## TaN contact to GaAs(110)
r2SCAN with HSE06 band edges results
remark: this method failed a lab check: a barrier's change between two contacts on one III–V crystal; this method failed a lab check: a barrier's change between two nitrides or other such compounds on Si or Ge
Schottky barrier height for electrons: 0.757 eV
Schottky barrier height for holes: 0.468 eV

## P63/mmc Ti2GaN(0001)/I-42d CuGaTe2(103) Schottky contact
r2SCAN+rVV10 with HSE06 band edges results
remark: this method failed a lab check: a barrier's change between two metals on one substrate
Schottky barrier height for electrons: 0.706 eV
Schottky barrier height for holes: 0.494 eV

## Fm-3m Al(100)/R-3m NaHoS2(10-14) Schottky contact
r2SCAN+rVV10 with HSE06 band edges results
remark: this method failed a lab check: a barrier's change between two metals on one substrate; 4f levels left out
Schottky barrier height for electrons: 0.551 eV
Schottky barrier height for holes: 2.56 eV

## a-Si0.6Ba0.4O1.6 on top of GaN
r2SCAN with hybrid band edges results
remark: a learned potential made the glass; this method failed a lab check: barrier for electrons
electron tunneling barrier: 2.47 eV

## P-6m2 NbN(10-10)/Fm-3m Cs2ZrCl6(100) Schottky contact
r2SCAN+rVV10 with HSE06 band edges results
remark: this method failed a lab check: a barrier's change between two metals on one substrate
Schottky barrier height for electrons: 3.65 eV
Schottky barrier height for holes: 1.27 eV

## Fm-3m Au(100)/Cmc21 Al4CO4(010) Schottky contact, lattice match 3
r2SCAN+rVV10 with HSE06 band edges results
remark: this method failed a lab check: a barrier's change between two metals on one substrate
Schottky barrier height for electrons: 2.65 eV
Schottky barrier height for holes: 2.56 eV

## P21/c Pd7Se2(10-1)/Pnma BeAl2O4(101) Schottky contact
r2SCAN+rVV10 with HSE06 band edges results
remark: this method failed a lab check: a barrier's change between two metals on one substrate
Schottky barrier height for electrons: 4.82 eV
Schottky barrier height for holes: 3.59 eV

## Fm-3m Au(110) on P63mc InN(11-20)
r2SCAN+rVV10 with HSE06 band edges results
remark: this method failed a lab check: a barrier's change between two metals on one substrate
Schottky barrier height for electrons: -0.510 eV
Schottky barrier height for holes: 1.19 eV

## W(110) on a rock salt-structured NaCl(001) substrate
r2SCAN+rVV10 with HSE06 band edges results
Schottky barrier height for electrons: 2.67 eV

## Na contact to Ge(111)
r2SCAN with HSE06 band edges results
Schottky barrier height for electrons: 0.685 eV
Schottky barrier height for holes: -0.0320 eV

## P213 PtAl(100) on P42/nmc ZrO2(001)
r2SCAN+rVV10 with HSE06 band edges results
remark: this method failed a lab check: a barrier's change between two metals on one substrate
Schottky barrier height for electrons: 1.63 eV
Schottky barrier height for holes: 4.07 eV

## Fm-3m Cu(100) on Cmcm TlI(010)
r2SCAN+rVV10 with HSE06 band edges results
remark: this method failed a lab check: a barrier's change between two metals on one substrate
Schottky barrier height for electrons: 0.624 eV
Schottky barrier height for holes: 1.63 eV

## a-La0.9Al0.1O1.5 on top of GaN
r2SCAN with hybrid band edges results
remark: a learned potential made the glass; this method failed a lab check: barrier for electrons
electron tunneling barrier: 1.80 eV

## Ta5Si3 contact to Si(111)
r2SCAN with HSE06 band edges results
Schottky barrier height for electrons: 0.411 eV
Schottky barrier height for holes: 0.708 eV

## amorphous Y2Zn2O5 on 4H-SiC
r2SCAN with hybrid band edges results
remark: a learned potential made the glass; this method failed a lab check: barrier for electrons
electron tunneling barrier: -1.02 eV

## Pm-3m ErMg(110)/I222 Ag2BaSnS4(100) Schottky contact
r2SCAN+rVV10 with HSE06 band edges results
remark: this method failed a lab check: a barrier's change between two metals on one substrate; 4f levels left out
Schottky barrier height for electrons: 0.485 eV
Schottky barrier height for holes: 0.836 eV

## I4/mmm TaNi2(001)/P63/mmc MoS2(0001) Schottky contact
r2SCAN+rVV10 with HSE06 band edges results
remark: this method failed a lab check: a barrier's change between two metals on one substrate
Schottky barrier height for electrons: 0.648 eV
Schottky barrier height for holes: 0.798 eV

## Fm-3m VH2(110)/P-421m AgYTe2(100) Schottky contact
r2SCAN+rVV10 with HSE06 band edges results
remark: this method failed a lab check: a barrier's change between two metals on one substrate
Schottky barrier height for electrons: 0.970 eV
Schottky barrier height for holes: 0.467 eV

## P63/mcm Zr5Ge3(10-10)/F-43m CdTe(110) Schottky contact
r2SCAN+rVV10 with HSE06 band edges results
remark: this method failed a lab check: a barrier's change between two metals on one substrate
Schottky barrier height for electrons: 0.118 eV
Schottky barrier height for holes: 1.17 eV

## Ho contact to CdTe(001)
r2SCAN with HSE06 band edges results
remark: this method failed a lab check: a barrier's change between two contacts on one III–V crystal; this method failed a lab check: a barrier's change between two nitrides or other such compounds on Si or Ge; 4f levels left out
Schottky barrier height for electrons: -0.192 eV
Schottky barrier height for holes: 1.43 eV

## P-3m1 TiSe2(0001)/P63mc AlN(10-10) Schottky contact, lattice match 3
r2SCAN+rVV10 with HSE06 band edges results
remark: this method failed a lab check: a barrier's change between two metals on one substrate
Schottky barrier height for electrons: 4.00 eV
Schottky barrier height for holes: 1.65 eV

## La(111) on YOF(0001) (rhombohedral oxyfluoride structure)
r2SCAN+rVV10 with HSE06 band edges results
Schottky barrier height for electrons: 1.61 eV

## I4/mmm TiAl3(001)/Fm-3m SrO(100) Schottky contact, lattice match 2
r2SCAN+rVV10 with HSE06 band edges results
remark: this method failed a lab check: a barrier's change between two metals on one substrate
Schottky barrier height for electrons: 0.346 eV
Schottky barrier height for holes: 4.43 eV

## monolayer MoS2 on Sn(100)
r2SCAN+rVV10 with HSE06 band edges results
remark: this method failed a lab check: a barrier's change between two contacts, against spectra
Schottky barrier height for electrons: 0.430 eV
Schottky barrier height for holes: 1.65 eV